DFT results

formula	symmetry	case	theory	result	expt.
VFeF<sub>6</sub>	No. 148	-1% biaxial strain in the (0001) plane	HSE12	magnetic moment 0.38 Bohr magnetons per atom	-
iridarsenite (iridium diarsenide)	No. 14	-	PBEsol	calculated energy band gap 0.88 eV	optical gap = 1.0 eV (arsenopyrite type, powder, 298 K, approximate value, diffuse reflectance)
Sc<sub>2</sub>Cu<sub>3</sub>Zn	No. 164	-	rev-vdW-DF2	DOS near E<sub>F</sub> (about ±0.2 eV) 0.628 states/eV per atom	-
GaAlB<sub>2</sub>N<sub>4</sub>	No. 160	-0.5% biaxial strain in the (0001) plane	r2SCAN	a 2.853 angstrom; unit-cell edge length c 28.34 angstrom; volumetric mass density 4.347 g/cm^3; mean distance to the closest neighbouring atom 1.661 angstrom; shortest bond length from Ga to its first coordination sphere 1.856 angstrom; longest Ga bond length in the first coordination shell 1.934 angstrom	-